Simulation summary

PbFCl-type calcium fluorochloride was studied in EOM-CCSD, where its mean energy of the F centre's absorption band by EOM-CCSD equals 3.66 eV, its photon energy of the lowest part of the F centre's band by EOM-CCSD equals 3.43 eV and its splitting of the F centre's band by EOM-CCSD equals 0.69 eV.
Within EOM-CCSD, Rb2MgBr4 (I4/mmm) is found to have a mean energy of the F centre's absorption band by EOM-CCSD of 2.63 eV, a photon energy of the lowest part of the F centre's band by EOM-CCSD of 2.258 eV and a splitting of the F centre's band by EOM-CCSD of 0.56 eV.